Within r2SCAN meta-GGA, asymmetric high-angle Σ27 GB in fcc Ir (35.4°) with (1 -4 1) and (-11 -4 5) terminating planes and interstitial C (site ranked 134 of 148 by stability with a machine-learned interatomic potential (1 = most stable), 1.06 solute atoms/nm²) is found to have a smallest distance between an carbon atom and any iridium atom of 1.99 Å, a net Bader charge of the C solute atom of -0.66 e and a V_Voronoi(C solute) of 8.5 Å³.